Within rev-vdW-DF2, the band of the bend of SiH bonded to three Si (4 modes per cell) beside the reacting site before the step BH3(g) → BH2* + H* (at two bonded surface atoms (bare Si and bare Si)) on (110)-oriented silicon with hydrogen surface termination outside the reaction site (cell area 1.3 nm²) (remark: not checked against measurements) is found to have an integrated IR absorption intensity per cell, polarised along the surface normal of 2.6 km/mol.
The band of the antisymmetric Hf-O stretch of OH bonded to two Hf (mixed with the antisymmetric Hf-O stretch of O bonded to two Hf and Mo; 2 modes per cell) at the reacting site before the step O-H* + O-MoO2Cl* → (O)2MoO2* + HCl (earlier: MoO2Cl2 binds at O-H and loses Cl as HCl) on hydroxylated (001) surface of monoclinic HfO₂ with 7.6 bridging OH groups per nm² (cell area 1.1 nm²) was studied in rev-vdW-DF2 (remark: not checked against measurements; less sure, as it couples to atoms that were held), where its integrated IR absorption intensity per cell, polarised along the surface normal equals 5.9 km/mol.
The band of the umbrella of CH3 bonded to N (one mode per cell) at the reacting site before the step O-Hf(NEtMe)(OH)2* + H2O → O-Hf(OH)3* + HNEtMe (earlier: Hf(NEtMe)4 binds at O-H and loses NEtMe as HNEtMe, then H2O replaces the grafted group's NEtMe with OH, releasing HNEtMe (twice)) on (101) surface of α-cristobalite SiO₂ with 4.9 Q³ silanols/nm² (cell area 1.6 nm²) was studied in PBEsol (remark: not checked against measurements), where its integrated IR absorption intensity per cell, polarised along the surface normal equals 4.8 km/mol.
Within rev-vdW-DF2, the band of the symmetric C-H stretch of CH3 bonded to N (2 modes per cell) at the reacting site after the step SiMe3(NMe2) → SiMe3* + NMe2* on clean Au(111) surface (cell area 1.2 nm²) (remark: not checked against measurements; the real surface's full reconstruction is left out; the product may have lower forms) is found to have an integrated IR absorption intensity per cell, polarised along the surface normal of 32 km/mol.
The band of the antisymmetric deformation of CH3 bonded to Ga (2 modes per cell) at the reacting site after the step AlMe2* → AlMe* + Me* (earlier: AlMe3 monomer dissociates at its bond to Me) on bare surface of amorphous InGaZnO₄ (cell area 1.2 nm²) was studied in r2SCAN+rVV10 (remark: not checked against measurements; one small patch, and a learned potential made the glass; the product may have lower forms), where its integrated IR absorption intensity per cell, polarised along the surface normal equals 2.0 km/mol.
Within rev-vdW-DF2, the band of the symmetric C-H stretch of CH3 bonded to Si (3 modes per cell) at the reacting site after the step SiMe3(NMe2) → SiMe3* + NMe2* on bare hexagonal La2O3(0001) (1.2 nm² cell) (remark: not checked against measurements; the product may have lower forms) is found to have an integrated IR absorption intensity per cell, polarised along the surface normal of 3.5 km/mol.
The band of the bend of GeH bonded to Ge and two Si (2 modes per cell) at the reacting site before the step O-H* + MoO2Cl2 → O-MoO2Cl* + HCl on Si₀.₅Ge₀.₅(100) with OH bonded to each dimer's Si and H bonded to its Ge, alternating from side to side along the dimer row (cell area 1.2 nm²) was studied in rev-vdW-DF2 (remark: not checked against measurements; one random arrangement of the alloy), where its integrated IR absorption intensity per cell, polarised along the surface normal equals 0.7 km/mol.
The band of the antisymmetric C-H stretch of CH3 bonded to Si (4 modes per cell) at the reacting site after the step SiMe3* → SiMe2* + Me* (earlier: SiMe3(NMe2) dissociates at its bond to NMe2) on clean Ir(111) surface (cell area 1.0 nm²) was studied in PBEsol (remark: not checked against measurements; the product may have lower forms), where its integrated IR absorption intensity per cell, polarised along the surface normal equals 7.5 km/mol.
Within PBEsol, the band of the Si-N stretch of NH2 bonded to Hf and Si (one mode per cell) at the reacting site after the step N-Hf(NH2)(NMe2)2* + NH3 → N-Hf(NH2)2(NMe2)* + HNMe2 (earlier: Hf(NMe2)4 binds at N-H and loses NMe2 as HNMe2, then NH3 replaces the grafted group's NMe2 with NH2, releasing HNMe2) on β-Si₃N₄(0001) with surface densities of 6.0 nm⁻² for NH₂ and 6.0 nm⁻² for NH (cell area 1.5 nm²) (remark: not checked against measurements; another conformer than in r2SCAN+rVV10; the product may have lower forms; rough, from few k-points) is found to have an infrared intensity per cell, sum of the two in-plane polarizations of 0.7 km/mol.
The band of the O-H stretch of hydrogen-bonded OH bonded to two Zr (the higher in wavenumber of 2 such; 2 modes per cell) at the reacting site after the step O-H* + SiMe3(NMe2) → O-SiMe3* + HNMe2 on hydroxylated (001) surface of monoclinic ZrO₂ with 7.5 bridging OH groups per nm² (cell area 1.1 nm²) was studied in PBEsol (remark: not checked against measurements; the product may have lower forms), where its integrated IR absorption intensity per cell, polarised along the surface normal equals 1.0 km/mol.
The band of the C-H stretch of CH3 bonded to N (mixed with the symmetric C-H stretch of CH3 bonded to Si; the higher in wavenumber of 2 such; one mode per cell) at the reacting site after the step SiMe3(NMe2) → SiMe3* + NMe2* on W(110)-(2×1)-O with O in threefold hollows at half-monolayer coverage (cell area 1.1 nm²) was studied in PBEsol (remark: not checked against measurements; the product may have lower forms), where its integrated IR absorption intensity per cell, polarised along the surface normal equals 9.5 km/mol.
The band of the rock of CH3 bonded to Ga and Mo (the lower in wavenumber of 2 such; one mode per cell) at the reacting site after the step GaMe3 → GaMe2* + Me* on clean Mo(110) surface (cell area 1.1 nm²) was studied in r2SCAN+rVV10 (remark: not checked against measurements; the product may have lower forms), where its integrated IR absorption intensity per cell, polarised along the surface normal equals 2.3 km/mol.
Within PBEsol, the band of the antisymmetric Si-C stretch of CH3 bonded to Si (one mode per cell) at the reacting site after the step O-H* + O-SiMe2(NMe2)* → (O)2SiMe2* + HNMe2 (earlier: SiMe2(NMe2)2 binds at O-H and loses NMe2 as HNMe2) on (0001)-oriented α-Al₂O₃ with a hydroxylated surface (15.3 bridging OH sites/nm²) (cell area 1.4 nm²) (remark: not checked against measurements; the product may have lower forms) is found to have an integrated IR absorption intensity per cell, polarised along the surface normal of 0.0 km/mol.
Within r2SCAN+rVV10, the band of the antisymmetric C-H stretch of CH3 bonded to N (the lower in wavenumber of 2 such; 7 modes per cell) at the reacting site after the step O-H* + Hf(NMe2)4 → O-Hf(NMe2)3* + HNMe2 on 4H-SiC(0001):OH (1 OH per top Si) (cell area 1.0 nm²) (remark: not checked against measurements; an idealized termination; the product may have lower forms) is found to have an integrated IR absorption intensity per cell, polarised along the surface normal of 110 km/mol.
The band of the bend of GeH bonded to three Ge (8 modes per cell) at the reacting site before the step S-H* + HfCl4 → S-HfCl3* + HCl on fully passivated Ge(100)-2×1 with one SH on each dimer atom along one side of the row and one H on each along the other (cell area 1.3 nm²) was studied in PBEsol (remark: not checked against measurements; rough, from few k-points), where its infrared intensity per cell, sum of the two in-plane polarizations equals 4300 km/mol.